{"compound": "wurtzite GaN", "space_group": "P63mc", "system": "F on N's site next to Li on Ga's site, charge +1, spin 1/2, about Cs symmetry, nucleus: Ga with 4 N at 1.94 to 1.95 Å, 4.39 Å from the atom with the most spin, mean of 2 alike", "method": "HSE06", "e²qQ/h for ⁶⁹Ga [MHz]": 2.86, "asymmetry parameter of the electric-field-gradient (EFG) tensor": 0.15, "Voronoi spin population of the atom [electrons]": 0.001, "N_d↑ − N_d↓ in the atom's PAW sphere [electrons]": 0.001}